formula; symmetry; system; functional; remark; result
HfTiBr6; Fm-3m; -; PBEsol+SOC; not the ground state; "mean density of states in a window of roughly ±0.2 eV centred on EF 0.610 states/eV per atom; largest single-site spin moment (m_max) 1.435 μB; largest orbital moment magnitude on any atom 0.082 μB"
Zr2VS4Se2; P3m1, no. 156; 2 GPa; rev-vdW-DF2; -; "mean density of states in a window of roughly ±0.2 eV centred on EF 0.404 states/eV per atom; spin polarization P close to the Fermi level -25.37 %; largest single-site spin moment (m_max) 0.859 μB"
Pd2AgCu2In; P-6m2, no. 187; 16 GPa; DFT-HSE06; -; mean density of states in a window of roughly ±0.2 eV centred on EF 0.244 states/eV per atom
Ru4Pd5; I4/mmm, no. 139; -; DFT-HSE06; -; "mean density of states in a window of roughly ±0.2 eV centred on EF 0.983 states/eV per atom; modulus of rigidity (Hill average) 107.1 GPa; Young's modulus (Voigt–Reuss–Hill average) 279.2 GPa; elastic modulus C11 357.7 GPa; elastic modulus C12 146.5 GPa; elastic modulus C13 189.2 GPa"
Ti5Cr; Cmmm, no. 65; -; LAK; -; mean density of states in a window of roughly ±0.2 eV centred on EF 1.040 states/eV per atom
LaRhPdSbAs; P4/nmm, no. 129; -3% (001) biaxial strain; DFT-PBEsol; doubtful; mean density of states in a window of roughly ±0.2 eV centred on EF 0.432 states/eV per atom
CrCo3; Pmmn, no. 59; -; vdW-DF-cx; -; "mean density of states in a window of roughly ±0.2 eV centred on EF 1.065 states/eV per atom; spin polarization P close to the Fermi level -3.70 %; largest single-site spin moment (m_max) 0.552 μB"
Ca4Ni4Al; C2/m, no. 12; biaxially strained by +1.5% in the (010) plane, cell otherwise fixed; DFT-r2SCAN; -; "mean density of states in a window of roughly ±0.2 eV centred on EF 0.506 states/eV per atom; E_strain 3.627 meV atom⁻¹; average in-plane stress (tensile positive) 1.794 GPa"
Pd2Cu3In2; C2/m, no. 12; keeping the Pd2Au3In2 lattice; DFT-r2SCAN; -; mean density of states in a window of roughly ±0.2 eV centred on EF 0.314 states/eV per atom
ordered Mg0.8Hg0.2Te; R-3m, no. 166; -; revTPSS; -; mean density of states in a window of roughly ±0.2 eV centred on EF 0.202 states/eV per atom
In2BiS; P4/mmm, no. 123; -; r2SCAN+SOC; -; "mean density of states in a window of roughly ±0.2 eV centred on EF 0.348 states/eV per atom; mean magnitude of the group velocity on the Fermi surface 8.635 10⁵ m/s"
TaTi2S2Se4; Cm, no. 8; -1% (001) biaxial strain; r2SCAN+rVV10+SOC; -; mean density of states in a window of roughly ±0.2 eV centred on EF 0.403 states/eV per atom
RuNiCu; Imm2, no. 44; 2.5 GPa; WC; -; "mean density of states in a window of roughly ±0.2 eV centred on EF 1.501 states/eV per atom; mean magnitude of the group velocity on the Fermi surface 2.069 10⁵ m/s"
CaRh3Ge2; P6/mmm, no. 191; uniaxial [0001] strain of -1%; OFR2; doubtful: the k-mesh, or the interpolation on it, may be too coarse; mean density of states in a window of roughly ±0.2 eV centred on EF 0.313 states/eV per atom
HfCr3Al2C2; P3m1, no. 156; -; DFT-HSE06; -; "mean density of states in a window of roughly ±0.2 eV centred on EF 0.270 states/eV per atom; modulus of rigidity (Hill average) 139.7 GPa; Young's modulus (Voigt–Reuss–Hill average) 336.6 GPa; elastic modulus C11 371.8 GPa; elastic modulus C12 87.46 GPa; elastic modulus C13 118.4 GPa"
Ti6MnCo; I4/mmm; at 6 GPa; DFT-r2SCAN; -; mean density of states in a window of roughly ±0.2 eV centred on EF 1.047 states/eV per atom